Crystal, Space group, Case, Functional, Remark, Result, experimental value
ScHf2B6, P-31m, "neutral B vacancy, 27-atom cell", r2SCAN meta-GGA, doubtful, DOS within ~0.4 eV of EF 0.256 states/eV per atom, -
monoclinic Sn₃InIr₂Ca₂, Cm, "(010) face, 6.5 Å thick", DFT-LDA, doubtful: it includes the strain energy of another functional's geometry, surface energy σ 1.4 J/m2, -
tetragonal PdCoLa₂C, P4/mmm, "silver dopant on a palladium site, site fraction 1/6", r2SCAN-L, doubtful: it includes the strain energy of another functional's geometry, substitutional energy 0.9 eV, -
monoclinic Ni₃Ru₄Cu, P2/m, -, HSE12, -, V/N 12 Å3/atom, -
hexagonal Al₃As₂Sb, P6₃mc, "(101̄0) face, 3.6 Å thick", HSE06 hybrid DFT, -, electron affinity 3.0 eV, -
scheelite-type zirconium germanate, -, -, HSE06 hybrid DFT, -, unit-cell parameter a 4.863 Å; c-axis length 10.55 Å; mass density 6.065 g/cm³; average nearest-neighbor distance ⟨dNN⟩ 1.829 Å; smallest interatomic separation 1.767 Å, "a = 4.871, c = 10.57 Å (scheelite)"
rhombohedral rubidium niobate (RbNbO₃), R3m, -, DFT (PBEsol), -, me* 1.02 m_0, -
Ga₄Ir₂Sc₃, -, "(001)-oriented film, around 14 Å in thickness, indices relative to the ordered structure's axes", HSE06 hybrid DFT, -, computed bandgap 0.0 eV, -
orthorhombic La₂Sr₂O₅, Cmce, "(001) face, 13.6 Å thick", r2SCAN+D3(BJ)-ATM, -, VBM depth below vacuum 4.0 eV, -
monoclinic AlIn₆As₂Sb₅, Cm, "neutral missing indium atom (site 4 of 6), supercell size: 42 atoms", vdW-DF2, doubtful, net magnetic moment of the simulation cell (spin only) 0.466 μB; largest atomic spin magnetic moment 0.079 μB, -
Hf5NbRu6, Immm, "(001) surface, 20.3 Å film", HSE06 hybrid DFT, doubtful: it includes the strain energy of another functional's geometry, surface energy σ 2.3 J/m2, -
TaSn2S4Se2, C2/m, -, r2SCAN+D3(BJ), -, unit-cell parameter a 13.69 Å; cell length b 3.592 Å; c-axis length 8.842 Å, -